First-principles data

HSE06 (partly with r²SCAN force constants) + T-matrix and Boltzmann transport gives Rh on C's site in 3C-SiC (F-43m) (charge +1, no free-carrier scattering) (remark: the same calculation in r2SCAN missed its lab check on dopants that give free carriers; the defect's scattering is probably a little low; may not be converged in the phonon mesh; from a small supercell, whose images affect the defect strongly) a threshold defect concentration (10% decrease in lattice thermal conductivity κ_lat, 300 K) of 4.5e+18 cm^-3 and a threshold defect concentration (50% decrease in lattice thermal conductivity κ_lat, 300 K) of 5.7e+19 cm^-3.